## YNiIn5 intermetallic [P4/mmm, No. 123]
PET-OMat-S (machine-learned potential) results
Hill-averaged shear modulus GH: 28.02 GPa
polycrystalline Young's modulus (Hill): 72.84 GPa
C11: 99.52 GPa
C12: 31.84 GPa
C13: 44.09 GPa
C33: 109.4 GPa

## CdHgSi2P4 [I-4]
PET-OMat-S (machine-learned potential) results
Hill-averaged shear modulus GH: 39.49 GPa
polycrystalline Young's modulus (Hill): 100.8 GPa
C11: 115.5 GPa
C12: 53.24 GPa
C13: 59.55 GPa
C33: 99.52 GPa

## Sc2HfN3 (scandium hafnium nitride) [P-3m1, No. 164]
PET-OMAD-S (machine-learned potential) results
Hill-averaged shear modulus GH: 171.2 GPa
polycrystalline Young's modulus (Hill): 404.9 GPa
C11: 440.3 GPa
C12: 95.35 GPa
C13: 103.5 GPa
C33: 426.2 GPa

## Nb8Cu intermetallic [I4/mmm, No. 139]
SevenNet-0 (machine-learned potential) results
Hill-averaged shear modulus GH: 15.46 GPa
polycrystalline Young's modulus (Hill): 44.95 GPa
C11: 191.6 GPa
C12: 146.0 GPa
C13: 145.7 GPa
C33: 199.7 GPa